Formula; Space group; Functional; Bulk modulus [GPa]
PtSi3P2; P1, #1; r2SCAN+rVV10; 137